Computed values

FeLaF6 (C2/m, #12)
functional: r2SCAN+U
density: 4.67 g/cm³

Al4Co5Si (P4/mmm, #123)
functional: r2SCAN
density: 6.44 g/cm³
energy above competing phases: 15 meV/atom
cohesive energy: 4.78 eV/atom
states at Fermi level: 0.31 per eV per atom

CaC2As2 (Pm, #6)
functional: r2SCAN
density: 4.06 g/cm³
energy above competing phases: 65 meV/atom
cohesive energy: 5.07 eV/atom
states at Fermi level: 0.15 per eV per atom

V2O5 (C2/m)
functional: r2SCAN+rVV10
density: 3.50 g/cm³
energy above competing phases: 15 meV/atom
cohesive energy: 5.94 eV/atom
measured: V2O5 (orthorhombic, Pmmn): cohesive energy = 3802 kJ/mol, or 5.629 eV per atom (atomization energy at 0 K); V2O5 (α, Pmmn): density = 3.4 g/cm³

IrNi2Cr (P42/mmc, #131)
functional: r2SCAN
density: 12.50 g/cm³
energy above competing phases: 28 meV/atom
cohesive energy: 5.08 eV/atom
states at Fermi level: 0.85 per eV per atom

Sr2SbF (C2/m)
functional: r2SCAN
density: 4.55 g/cm³
energy above competing phases: 177 meV/atom
cohesive energy: 3.97 eV/atom

Zr5CaC3 (P21/m, #11)
functional: r2SCAN
density: 5.20 g/cm³
energy above competing phases: 66 meV/atom
cohesive energy: 6.60 eV/atom

BiK3Te3 (P213, #198)
functional: r2SCAN+rVV10
density: 4.34 g/cm³
energy above competing phases: -13 meV/atom
cohesive energy: 2.78 eV/atom

Co3Mg3Sc2 (P4/mmm, #123)
functional: r2SCAN
density: 4.15 g/cm³
energy above competing phases: 93 meV/atom
cohesive energy: 3.51 eV/atom
states at Fermi level: 0.45 per eV per atom

VAuSe3 (Pm, #6)
functional: r2SCAN+rVV10
density: 6.67 g/cm³
energy above competing phases: 60 meV/atom
cohesive energy: 3.86 eV/atom

AlBiSe2F4 (P21/c, #14)
functional: r2SCAN+rVV10
density: 5.67 g/cm³
energy above competing phases: 61 meV/atom
cohesive energy: 4.33 eV/atom

Bi3PtSr3Fr5 (Pmn21, #31)
functional: r2SCAN+rVV10
density: 6.73 g/cm³

Li2TcCl6 (P-31m)
functional: r2SCAN
density: 2.92 g/cm³
energy above competing phases: 71 meV/atom
cohesive energy: 3.35 eV/atom

Ag4RuO5 (P-1), no spin
functional: r2SCAN
density: 7.30 g/cm³
cohesive energy: 3.63 eV/atom
states at Fermi level: 0.56 per eV per atom

Hg2Cu2SiSe5 (P21, #4)
functional: r2SCAN+rVV10
density: 6.75 g/cm³
energy above competing phases: 19 meV/atom
cohesive energy: 3.11 eV/atom

Ir4OS7 (P2/m)
functional: r2SCAN+rVV10
density: 8.78 g/cm³
cohesive energy: 5.07 eV/atom
states at Fermi level: 0.309 per eV per atom

Fe4Nb4Ge3Si4 (I4/mmm, #139)
functional: r2SCAN
density: 7.42 g/cm³
energy above competing phases: 47 meV/atom
cohesive energy: 5.39 eV/atom
states at Fermi level: 0.54 per eV per atom

BiGeS4 (P21212, #18)
functional: r2SCAN
density: 4.23 g/cm³
energy above competing phases: 28 meV/atom
cohesive energy: 3.35 eV/atom

Pr5As2O10Cl (C2/m, #12)
functional: r2SCAN+rVV10
density: 5.98 g/cm³
energy above competing phases: -20 meV/atom

LaRhB (R3m)
functional: r2SCAN
density: 7.74 g/cm³
energy above competing phases: 295 meV/atom
cohesive energy: 5.64 eV/atom
states at Fermi level: 0.70 per eV per atom

BeZnCu3O5 (P42mc, #105)
functional: r2SCAN+U
density: 5.66 g/cm³
energy above competing phases: 49 meV/atom

ScNi3Ca4Na2O12 (C2, #5)
functional: r2SCAN
density: 4.15 g/cm³
energy above competing phases: 46 meV/atom
cohesive energy: 5.09 eV/atom

AlMn4Ti3 (P4/mmm, #123)
functional: r2SCAN
density: 5.75 g/cm³
energy above competing phases: 38 meV/atom
cohesive energy: 4.02 eV/atom
states at Fermi level: 0.93 per eV per atom

Al2FeLu (Cmcm, #63)
functional: r2SCAN
density: 6.78 g/cm³
energy above competing phases: 92 meV/atom
cohesive energy: 4.37 eV/atom
states at Fermi level: 0.55 per eV per atom